Calculated properties

O3VY (Pnma, orthorhombic), (001) face, 5.2 Å film by DFT-HSE06 => magnetic moment 0.40 μB per atom
AgNiPt4Rh3 (Fmm2, orthorhombic) by DFT-PBEsol => magnetic moment 0.28 μB per atom
Cd2Gd (P6/mmm, hexagonal) by DFT-HSE06 => magnetic moment 2.56 μB per atom
Fe5CoPt4 (Pmmm), (110) surface, 4.3 Å film by DFT-HSE06 => magnetic moment 2.07 μB per atom
VPd3 (P63/mmc), (0001) surface, 6.6 Å film by DFT-r2SCAN => magnetic moment 0.49 μB per atom
Ag4Co4Cu3Ru (Cm, monoclinic) by DFT-HSE06 => magnetic moment 0.83 μB per atom
CuDySb2 (P4/nmm, tetragonal) by rMS-RPBEl => magnetic moment 1.17 μB per atom
VRh2Ga (I4/mmm), (100) surface, 5.9 Å film by HISS => magnetic moment 0.49 μB per atom
Heusler MnPd2Sn, (110) face, 6.7 Å film by r2SCAN+rVV10 => magnetic moment 1.16 μB per atom
Al2Co3W (P4/mmm, tetragonal), (110) face, 3.9 Å film by PBEsol+SOC => magnetic moment 0.28 μB per atom
Sr4Mn3ReSi4 (I-42m) by DFT-r2SCAN => magnetic moment 0.84 μB per atom
BaCoTe2O8 (C2/m), (100) surface, 4.2 Å film by HISS => magnetic moment 0.25 μB per atom
NiSb2U (P4/nmm, tetragonal) by DFT-PBEsol => magnetic moment 0.41 μB per atom
Fe4Ge2Hf (P42/mnm, tetragonal), (100) face, 6.9 Å film by r2SCAN+rVV10 => magnetic moment 1.57 μB per atom
CoTi3Zn2 (P4/mmm, tetragonal), (110) face, 8.5 Å film by DFT-r2SCAN => magnetic moment 0.33 μB per atom
Al4Co2Ni (R3m, rhombohedral), (11-20) face, 5.4 Å film by AM05 => magnetic moment 0.26 μB per atom
MnO6Pd2 (P-31m, trigonal) by DFT (LDA) => magnetic moment 0.33 μB per atom
CoPt (I41/amd), (101) surface, 10.0 Å film by DFT-HSE06 (remark: doubtful: the cells may be in different spin or electronic states, so their differences needn't come from the stated change) => magnetic moment 1.32 μB per atom
Cr2MnO8 (P-3, trigonal) by r2SCAN+rVV10 => magnetic moment 0.27 μB per atom
Te4Ti3, (110) slab, about 7 Å thick, with Se for the outermost Te by DFT-HSE06 => magnetic moment 0.29 μB per atom
GdO4Sr2 (Pbam, orthorhombic), (100) face, 12.2 Å film by DFT-HSE06 => magnetic moment 0.86 μB per atom
MnCu2Ga (Fm-3m), (110) surface, 6.2 Å film by DFT-PBEsol => magnetic moment 0.96 μB per atom
NpPd3 (P63/mmc, hexagonal) by DFT (LDA) => magnetic moment 0.83 μB per atom
NiPd3 (I4/mmm, tetragonal) by MS1 => magnetic moment 0.49 μB per atom
Co2NiCu3 (P3m1), (11-20) surface, 7.4 Å film by DFT-HSE06 => magnetic moment 0.81 μB per atom
Al3Co2Pd (P4/mmm, tetragonal), (110) face, 4.0 Å film by DFT-HSE06 => magnetic moment 0.58 μB per atom
GeMn2Se4 (I-42m, tetragonal) by DFT-r2SCAN (remark: not the ground state) => magnetic moment 1.43 μB per atom
CrF8Mn2Sr (Cmmm, orthorhombic), (100) face, 3.5 Å film by DFT-HSE06 (remark: not the ground state) => magnetic moment 1.17 μB per atom
CrN5Nb4 (I4/m, tetragonal) by DFT-PBEsol => magnetic moment 0.25 μB per atom
GeVY (P4/nmm, tetragonal), (100) face, 7.7 Å film by DFT (LDA) => magnetic moment 0.00 μB per atom
FNdSe (P4/nmm, tetragonal) by TASK => magnetic moment 1.00 μB per atom
AuCuZr, (100) slab, about 8 Å thick, with Ti for the outermost Au by DFT-HSE06 => magnetic moment 0.53 μB per atom